At the DFT (PBEsol) level, the (10-10) surface of wurtzite AlP (space group P63mc) (13.4 Å film) shows an ionization potential of 5.7 eV.

At the DFT (PBEsol) level, ScZnInO4 (space group R3m, No. 160) shows a calculated band gap of 1.7 eV.

At the optB88-vdW level, a (001) surface slab of NbH (niobium monohydride) (ca. 8 Å thick, outermost hydrogen exchanged for chlorine) shows a work function of 4.2 eV.

According to DFT (PBEsol), a neutral cobalt-on-cerium antisite in CeCo2Si2 (space group I4/mmm, #139) (25-site supercell) has a mean outward shift of the defect site's first shell of neighbours of -0.007 Å and a largest shift of a host atom of 0.055 Å.

At the hybrid DFT (HSE06) level, VS2O8 (space group R3, No. 146) shows a calculated gap between filled and empty levels of 0.000 eV and a largest spin moment on one atom of 0.979 μB.

According to PET-MAD-S 1.6+D3(BJ) (machine-learned potential), Rb8Se3S (space group Pm-3m, No. 221) has a formation energy of -1.3 eV/atom.

At the DFT (PBE) level, N_C in Nb4C2PS (space group P-6m2, No. 187) (+2.4% biaxial strain in the (0001) plane, 1/8 doping) shows a density of states within about 0.4 eV of the Fermi level of 0.419 states/eV per atom.

At the hybrid DFT (HSE06) level, the (0 0 1) face of scheelite zirconium germanate (t_film = 7.9 Å) shows a calculated smallest direct gap of 5.695 eV.